Al5CuMn4 (P4/mmm, #123) by PBEsol -> lowest q = 0 optical phonon frequency ν_opt (minus sign if imaginary) 90.91 1/cm
GeInNi (F-43m, #216) by PET-OMat-S (machine-learned potential) -> lowest q = 0 optical phonon frequency ν_opt (minus sign if imaginary) 140.6 1/cm